Calculated properties

We ran PBEsol on monoclinic Cd3PBr2Cl (#6) and found that its bulk modulus is 16 GPa. When Ag2ScBO4 (I-4) is calculated with PBEsol, the bulk modulus is 138 GPa. We ran PET-MAD-S 1.6 (machine-learned potential) on orthorhombic Y2Ir2Zn (#71) and found that its bulk modulus is 117 GPa. We ran HSE06 on Pt5SnSb (P4/mmm) and found that its bulk modulus is 200 GPa. We ran PBEsol on Mo2PtB2 (Immm) and found that its bulk modulus is 310 GPa. When TaNbN (P4/nmm) is calculated with MACE-MPA-0 (machine-learned potential), the bulk modulus is 305 GPa. We ran MACE-MPA-0 (machine-learned potential) on cubic NbMo7 (#229) and found that its bulk modulus is 297 GPa. When cubic Cu2Ag (#227) is calculated with PBEsol, the bulk modulus is 142 GPa.